Simulation summary

Calculations on the ZrNi2Si2/GaN(10-10) metal-semiconductor junction with r2SCAN with HSE06 band edges (remark: this method failed its lab check) yield a ΦBn of 0.71 eV and a ΦBp of 2.44 eV.

Calculations on the RuB2/6H-SiC(0001) metal-semiconductor junction with r2SCAN yield a specific interfacial energy of 1.84 J/m2.

With r2SCAN+rVV10, we obtain for MoP(10-11)/NbAs(103) an interface separation energy of 2.57 J/m2, a minimum atom–atom distance between film and substrate of 2.48 Å and an interfacial contact potential of -0.29 eV.

With r2SCAN+rVV10, we obtain for Hf(0001)/Sb(0001) an interface separation energy of 1.78 J/m2, a minimum atom–atom distance between film and substrate of 2.77 Å and an interfacial contact potential of 0.36 eV.

Calculations on an a-LaO1.29N0.14/GaN gate stack with r2SCAN (remark: a learned potential made the glass) yield an insulator density of 6.147 g/cm3 and an optical dielectric constant of the insulator of 4.568.

With HSE06 + spin-orbit coupling, we obtain for the Ge–Hg0.375Zn0.625S0.9375Te0.0625 heterointerface, (110) orientation, at the in-plane lattice constant of AlAs a valence band step from Hg0.375Zn0.625S0.9375Te0.0625 to Ge of 1.313 eV, a calculated bandgap of Ge of 0.670 eV and a calculated bandgap of Hg0.375Zn0.625S0.9375Te0.0625 of 1.575 eV.

Calculations on an a-Al0.6Y0.4O1.5/Si gate stack with dielectric-dependent PBE0 (remark: a learned potential made the glass; this method failed its lab check) yield a calculated dielectric film band gap (Eg) of 6.635 eV.

With r2SCAN+rVV10, we obtain for tetragonal ZrO2(101)/Ba2ZnAs2(010) an interface separation energy of 0.76 J/m2, a minimum atom–atom distance between film and substrate of 2.67 Å and an interfacial dipole of 1.91 eV.

Calculations on HfN(100) on top of In2O3(100) with r2SCAN+rVV10 with HSE06 band edges (remark: this method failed a lab check: a barrier's change between two metals on one substrate) yield a ΦBn of -0.27 eV and a ΦBp of 2.87 eV.

Calculations on Pm-3m SrHg(100) on I-4 ZnGa2Te4(100) with r2SCAN+rVV10 with HSE06 band edges (remark: this method failed a lab check: a barrier's change between two metals on one substrate) yield a ΦBn of 0.71 eV and a ΦBp of 0.83 eV.

With HSE06 + spin-orbit coupling, we obtain for the Ge–Si1−xGex (x = 0.46875) heterointerface, (001) orientation, at the in-plane lattice constant of Si0.25Ge0.75 a conduction band step from Ge to Si0.53125Ge0.46875 of -0.327 eV, a valence band step from Si0.53125Ge0.46875 to Ge of 0.430 eV, a calculated bandgap of Ge of 0.704 eV and a calculated bandgap of Si0.53125Ge0.46875 of 0.807 eV.

Calculations on monoclinic Al2O3(100)/InGaN2(100) [wurtzite (11-20)] with r2SCAN+rVV10 yield an interface separation energy of 0.75 J/m2, a minimum atom–atom distance between film and substrate of 2.04 Å and an interfacial dipole of -0.16 eV.

With r2SCAN with HSE06 band edges, we obtain for the Nb4N5/AlP(001) metal-semiconductor junction (remark: this method failed its lab check) a ΦBn of 0.78 eV and a ΦBp of 1.48 eV.

Calculations on YAg(110)/Ba2TiO4(010) with r2SCAN+rVV10 yield a minimum atom–atom distance between film and substrate of 2.16 Å and an interfacial dipole of 2.03 eV.

Calculations on Ti3SiC2(0001)/4H-SiC(0001) interface with interstitial fluorine (areal density 3.05 × 10¹⁴ cm⁻²) with r2SCAN (remark: the cell has a built-in field; a lone dopant may differ; an idealized interface; this method failed its lab check on Si and Ge) yield an electron SBH of 0.61 eV and a Schottky barrier height for holes of 1.99 eV.

Calculations on the GaAs1−xPx (x = 0.25)–AlP heterointerface, (001) orientation, at the in-plane lattice constant of GaAs0.375P0.625 with HSE06 + spin-orbit coupling yield a conduction band step from GaAs0.75P0.25 to AlP of -0.620 eV, a valence band step from AlP to GaAs0.75P0.25 of 1.056 eV, a calculated bandgap of GaAs0.75P0.25 of 1.714 eV and a calculated bandgap of AlP of 2.150 eV.

Calculations on the Rh(111)–CeO2(110) interface with r2SCAN+rVV10 with HSE06 band edges yield a ΦBn of 1.04 eV.

Calculations on ThP(100)/Rb2S3(100) with r2SCAN+rVV10 (remark: this method failed a lab check: work of separation) yield an interface separation energy of 1.01 J/m2.

With r2SCAN+rVV10, we obtain for PbTe(110)/MnTe(11-20) an interface separation energy of 0.44 J/m2, a minimum atom–atom distance between film and substrate of 2.85 Å and an interfacial dipole of -0.47 eV.

With r2SCAN+rVV10 with HSE06 band edges, we obtain for the CdSiAs2(110)/NaYS2(0001) heterojunction a valence band step from NaYS2 to CdSiAs2 of 0.12 eV and a conduction band step from NaYS2 to CdSiAs2 of -1.61 eV.

Calculations on crystalline ScTiN2/a-Al2O3, with 2 O/nm² at the interface with r2SCAN with HSE06 band edges (remark: a learned potential made the glass; doubtful) yield a ΦBp of 4.041 eV.

Calculations on the TiPdGe/InP(110) metal-semiconductor junction with r2SCAN with HSE06 band edges (remark: this method failed its lab check) yield a ΦBn of 0.27 eV and a ΦBp of 1.07 eV.

Calculations on ThOTe(001)/BaSnO3(100) with r2SCAN+rVV10 yield an interface separation energy of 0.50 J/m2, a minimum atom–atom distance between film and substrate of 3.14 Å and an interfacial dipole of -0.95 eV.

With r2SCAN+rVV10 with HSE06 band edges, we obtain for Ag3Sn(001) on top of MgTe2O5(010) (remark: this method failed a lab check: a barrier's change between two metals on one substrate) a ΦBn of 1.44 eV and a ΦBp of 1.83 eV.

With r2SCAN+rVV10 with HSE06 band edges, we obtain for Pm-3m LuPd(110) on P63/m Si3N4(10-10) (remark: this method failed a lab check: a barrier's change between two metals on one substrate) a ΦBn of 3.42 eV and a ΦBp of 2.37 eV.

Calculations on CuAl(10-1)/TiH2(101) with r2SCAN+rVV10 yield an interface separation energy of 1.89 J/m2, a minimum atom–atom distance between film and substrate of 1.66 Å and an interfacial contact potential of 0.32 eV.

With HSE06 + spin-orbit coupling, we obtain for the GaN–AlxGa1−xN (x = 0.6875) heterointerface, (0001) orientation, at the in-plane lattice constant of GaN (remark: this method failed a lab check: barrier for holes) a valence band step from Al0.6875Ga0.3125N to GaN of 0.412 eV.

Calculations on Fm-3m TaN(100) on P63/mmc MoS2(0001) with r2SCAN+rVV10 with HSE06 band edges (remark: this method failed a lab check: a barrier's change between two metals on one substrate) yield a ΦBn of 0.37 eV and a ΦBp of 1.08 eV.

Calculations on the CaZrO3–CaHfO3 heterointerface, (001) orientation, at the in-plane lattice constant of KTaO3 with a dielectric-dependent hybrid + spin-orbit coupling (remark: this method failed a lab check: barrier for electrons) yield a conduction band step from CaZrO3 to CaHfO3 of 0.571 eV.

Calculations on the Mo(110)–PbF2(110) interface with r2SCAN+rVV10 with HSE06 band edges yield a ΦBn of 2.09 eV.

Calculations on the Li(110)–Nb2C(01−12) interface with r2SCAN+rVV10 yield a work of interfacial separation per unit area of 2.10 J/m2, a W_adh (upper limit 2 × metal surface energy) of 1.10 J/m2, a θc of 0 deg and an interface spacing of 1.63 Å.

Calculations on HfO2(011) (Pbca)/WN(0001) with r2SCAN+rVV10 (remark: this method missed its lab check) yield a film's out-of-plane static permittivity of 20.0.